LDA gives PbCd$_3$S$_4$ (lead cadmium sulfide) (Pm, No. 6) an E$_f$ of -0.65 eV atom⁻¹.
HSE06 gives NaAlSe$_2$ (sodium aluminum selenide) (I$\bar{4}$2d, No. 122) (+1.6% strain applied along the [110] axis) a theoretical min. direct gap of 3.665 eV, a hole conductivity effective mass (directional harmonic mean) of 0.614 m₀, a ΔE vs. the undeformed cell of 0.397 meV atom⁻¹ and a uniaxial tensile stress (negative in compression) of 0.292 GPa.
PBEsol gives TaMnC (tantalum manganese carbide) (P$\bar{6}$2m, No. 189) a theoretical band-gap energy of 0.00 eV.
r2SCAN0 predicts that AuHg$_2$InS$_4$ (gold mercury indium sulfide) (Cm, No. 8) has a theoretical band-gap energy of 0.78 eV.
MACE-MPA-0 (machine-learned potential) predicts that Hg$_4$SSe$_3$ (C2/m, No. 12) has a minimum optical phonon frequency ω$_{min}$ at the Γ point (imaginary modes negative) of -90.74 cm^-1.
HSE06 gives an isolated sheet of GeSc$_2$Se$_4$ a theoretical min. direct gap of 1.216 eV.
PBEsol predicts that intermetallic LaZnAl$_2$Ga (I4mm, No. 107) has an E$_f$ of -0.50 eV atom⁻¹.
Experiment gives Cu2Se (α, Fm-3m) a band gap of 1.25 eV. PBEsol gives Cu$_2$Se (copper selenide) (Pn$\bar{3}$m, No. 224) a theoretical band-gap energy of 1.63 eV.
MACE-MPA-0 (machine-learned potential) gives Y$_4$AlIn$_3$O$_{12}$ (yttrium aluminum indium oxide) (P$\bar{1}$, No. 2) a V/N of 12.7 Å3/atom.
PBEsol gives Pb4HgSTe4 (I4mm) an E$_f$ of -0.28 eV atom⁻¹.
Experiment gives AgGaSe2 (I-42d) a density of 5.71 g/cm³ (single crystal). r2SCAN+D3(BJ) gives AgGaSe$_2$ (silver gallium selenide) (Ibam, No. 72) an a of 6.485 angstrom, a lattice parameter b of 9.229 angstrom, a lattice constant c of 6.056 angstrom, a density of 6.149 g cm⁻³ and a mean nearest-neighbour (NN) spacing of 2.523 angstrom.
r2SCAN+rVV10 gives RuCu5Al4 (P3m1) a magnetic moment of 0.11 μ_B/atom.
HSE06 gives Ca4HfPtO8 (P2/m) (-3% biaxial strain in the (010) plane) a strong-absorption edge at α = 10 × 10⁴ cm⁻¹ of 4.732 eV, a spectral reflectance at 589 nm of 12.18 %, an index of refraction at 589 nm of 2.072, an optical constant k at λ = 589 nm of 0.000, an index of refraction at 193 nm of 2.154 and an optical constant k at λ = 193 nm of 0.796.
r2SCAN predicts that intermetallic TiRu$_2$Al$_5$ (Cm, No. 8) has an E$_f$ of -0.36 eV atom⁻¹.
PBEsol gives intermetallic ZrRuFeSn (F$\bar{4}$3m, No. 216) (remark: without LO-TO splitting) an ω$_{max}$(Γ) of 225 cm^-1.
r2SCAN gives Cd2SiTe4 (I-42m) a minimum optical phonon frequency ω$_{min}$ at the Γ point (imaginary modes negative) of 42.90 cm^-1.
PET-MAD-S 1.6 (machine-learned potential) predicts that Na2MgHgF6 (R3) (R3 order with 77% unlike pairs) has an E$_f$ of -2.82 eV atom⁻¹.
r2SCAN+D3(BJ) predicts that C$_4$F$_{12}$O$_5$Sb$_2$ (C2/c, No. 15) (remark: without LO-TO splitting) has an ω$_{max}$(Γ) of 1662 cm^-1.
LDA predicts that Cs$_2$CaCd$_2$Te$_4$ (cesium calcium cadmium telluride) (C2/m, No. 12) has an electron band mass of 0.18 m₀.
PBEsol gives RbAgC2N2 (R-3m) a minimum optical phonon frequency ω$_{min}$ at the Γ point (imaginary modes negative) of 43.67 cm^-1, a strong-absorption edge at α = 10 × 10⁴ cm⁻¹ of 3.853 eV, a spectral reflectance at 589 nm of 6.326 %, an index of refraction at 589 nm of 1.672, an optical constant k at λ = 589 nm of 0.000 and an index of refraction at 193 nm of 2.018.
PBEsol predicts that intermetallic Fe$_2$Ir (C2/m, No. 12) has a magnetic moment of 1.68 μ_B/atom.
r2SCAN gives RbLiCrO4 (P31c) an E$_f$ of -2.12 eV atom⁻¹.
r2SCAN predicts that HfPtSi (hafnium platinum silicide) (P$\bar{6}$2m, No. 189) (same cell size and shape as TiPtSi) has a K$_0$ of 287 GPa.
r2SCAN+rVV10 gives HfWSnS$_6$ (hafnium tungsten tin sulfide) (R$\bar{3}$, No. 148) an E$_f$ of -0.92 eV atom⁻¹.